Computed values

| Compound | Case | Theory | Remark | Reactive chemisorption energy, gas-phase reference (negative = exothermic) [eV] |
|---|---|---|---|---|
| Hf(NEtMe)4 adsorbed on amorphous SiO2 with 4.1 OH per nm² | coverage 0.69 per nm², reacted: HfC12H33N4 (with H from the surface, on O) | rev-vdW-DF2//r²SCAN+rVV10 | the same calculation in r2SCAN+rVV10 missed its lab check; one small patch, and a learned potential made the glass; the surface is metastable, as it has a lower form; other products may be lower | -2.42 |
| SiHCl3 adsorbed on the hydroxylated monoclinic ZrO2 (-111) surface (4.5 bridging OH/nm²) | coverage 0.75 per nm², reacted: split into SiHCl2 (on O and Zr) and Cl (on Zr), 1 Si-Cl bond opened | ωB97M-V//r²SCAN+rVV10 | not checked against measurements; other products may be lower | -2.44 |
| HF adsorbed at the bare (001) face of monoclinic HfO2 | coverage 0.95 per nm², reacted: split into F (on Hf) and H (on O), 1 F-H bond opened | HSE06-D3//r²SCAN+rVV10 | not checked against measurements; the surface is metastable, as it has a lower form | -3.14 |
| F2 on clean α-Al2O3(0001) | coverage 0.73 per nm², reacted: split into 2 × F (on Al), 1 F-F bond opened | r²SCAN+rVV10 | not checked against measurements; the gap nearly closes, so it's sensitive to the cell and method | -5.12 |
| SiCl4/Si(100)-p(2×2), clean surface with buckled dimers | coverage 0.85 per nm², reacted: split into SiCl3 (on Si) and Cl (on Si), 1 Si-Cl bond opened | ωB97M-V//r²SCAN+rVV10 | the same calculation in r2SCAN+rVV10 missed its lab check; other products may be lower | -2.75 |
| H2O2 on clean Co(0001) | coverage 1.19 per nm², reacted: split into 2 × OH (on Co), 1 O-O bond opened | vdW-DF2 | the same calculation in r2SCAN+rVV10 missed its lab check; other products may be lower | -4.19 |
| HBr/wurtzite ZnO(10-10) adsorption system, fluorinated surface with 11.9 fluorine atoms/nm² | coverage 0.75 per nm², reacted: split into Br (on Zn) and H (on O), 1 Br-H bond opened | rev-vdW-DF2//r²SCAN+rVV10 | not checked against measurements; the surface is metastable, as it has a lower form; other products may be lower | -1.06 |
| NF3 adsorbed on bare β-Ga2O3(010) | coverage 0.73 per nm², reacted: split into NO (with O from the surface, unbound) and 3 × F (on Ga), 3 F-N bonds opened | HSE06-D3//r²SCAN+rVV10 | not checked against measurements; the surface is metastable, as it has a lower form; other products may be lower | -7.25 |
| WF6 on clean Mo(110) | coverage 0.89 per nm², reacted: split into WF5 (on Mo) and F (on Mo), 1 W-F bond opened | vdW-DF2 | the same calculation in r2SCAN+rVV10 missed its lab check; other products may be lower | -2.72 |
| ZrCl4 adsorbed on Ge(100)-(2×1), with one OH and one H on each dimer, and every OH on the same side of the row | coverage 0.78 per nm², reacted: split into ZrOHCl3 (with OH from the surface, on O) and Cl (on Ge), 1 Zr-Cl bond opened | r²SCAN+rVV10 | not checked against measurements; other products may be lower | -1.70 |
| HfCl4 adsorbate on the unpassivated Ta-terminated θ-TaN(0001) surface | coverage 1.12 per nm², reacted: split into HfCl2 (on Ta) and 2 × Cl (on Ta), 2 Hf-Cl bonds opened | rev-vdW-DF2 | the same calculation in r2SCAN+rVV10 missed its lab check; the surface is metastable, as it has a lower form; other products may be lower | -3.83 |
| Br2 adsorbed on bare Cu(111) | coverage 1.14 per nm², reacted: split into 2 × Br (on Cu), 1 Br-Br bond opened | vdW-DF2 | the same calculation in r2SCAN+rVV10 missed its lab check | -3.11 |